* Rh7Bi4S4 (rhodium bismuth sulfide) in C2/m, monoclinic, (20-1) surface, terminated by 2 Rh over Bi and, on the other side, terminated by Bi over Bi and RhS2: r2SCAN meta-GGA averaged surface energy E_surf 0.92 J m⁻², mean tensile surface stress averaged over in-plane directions 2.7 N/m
* Ti2Zr2GeSi(100) surface in P4mm, tetragonal, terminated by ZrTiSi over ZrTiGe and, on the other side, terminated by ZrTiGe over ZrTiSi: r2SCAN meta-GGA averaged surface energy E_surf 2.19 J m⁻², mean tensile surface stress averaged over in-plane directions 2.2 N/m
* TmAgSi (thulium silver silicide) in P-62m, hexagonal, (10-10) surface, terminated by Ag over Si and, on the other side, terminated by TmAgSi over Ag: r2SCAN meta-GGA averaged surface energy E_surf 1.58 J m⁻², mean tensile surface stress averaged over in-plane directions 0.9 N/m
* W7MoSe16 in P-6m2, (0001) surface, ending in 4 Se over 4 W and, on the other side, ending in 4 Se over W3Mo: r²SCAN+rVV10 averaged surface energy E_surf 0.20 J m⁻², cleavage energy Ecl 24.7 meV Å⁻², mean tensile surface stress averaged over in-plane directions 0.0 N/m
* intermetallic Ba2CoRhGa6(01-12) surface in R-3m, rhombohedral, terminated by Ba over 2 Ga and, on the other side, terminated by 2 Ga over CoRh: r2SCAN meta-GGA averaged surface energy E_surf 0.84 J m⁻², mean tensile surface stress averaged over in-plane directions 1.6 N/m
* Y3AlO6 (yttrium aluminum oxide) in R-3, rhombohedral, (11-20) surface, terminated by half a plane of O over Y and, on the other side, terminated by half a plane of O over O and 2 Y: r2SCAN meta-GGA averaged surface energy E_surf 1.47 J m⁻², offset of occupied surface levels above the VB edge 1.06 eV, E_CBM − ESS (lowest unoccupied surface state) 2.10 eV, mean tensile surface stress averaged over in-plane directions 1.0 N/m
* intermetallic Y3RuPd2(001) surface in P4/mmm, tetragonal, terminated by Y over Ru and, on the other side, terminated by Pd over Y: r2SCAN meta-GGA averaged surface energy E_surf 1.38 J m⁻², mean tensile surface stress averaged over in-plane directions 0.4 N/m
* Sr3Mg2In in P-3m1, (0001) surface, ending in Mg over Sr and Mg and, on the other side, ending in Sr over Mg: r2SCAN meta-GGA averaged surface energy E_surf 0.61 J m⁻², mean tensile surface stress averaged over in-plane directions 0.2 N/m
* AlAgSeS(11-1) surface in Cc, monoclinic, terminated by Ag over S and, on the other side, terminated by Se over Al: r2SCAN meta-GGA averaged surface energy E_surf 0.47 J m⁻², mean tensile surface stress averaged over in-plane directions 0.0 N/m
* CuGaTeSe in I212121, (110) surface, ending in CuGaTe2 over CuGaSe2 and, on the other side, ending in CuGaSe2 over CuGaTe2: r²SCAN+rVV10 averaged surface energy E_surf 0.50 J m⁻², mean tensile surface stress averaged over in-plane directions 0.5 N/m
* Ta2GaC (tantalum gallium carbide) in R3m, rhombohedral, (0001) surface, terminated by Ta over C and, on the other side, terminated by Ga over Ta and C: r2SCAN meta-GGA averaged surface energy E_surf 2.53 J m⁻², mean tensile surface stress averaged over in-plane directions 1.1 N/m
* LaRhIrGe2 (lanthanum rhodium iridium germanide) in P4/nmm, tetragonal, (101) surface, terminated by 2 La over RhGe and, on the other side, terminated by RhGe over IrGe: r2SCAN meta-GGA averaged surface energy E_surf 1.42 J m⁻², mean tensile surface stress averaged over in-plane directions 1.3 N/m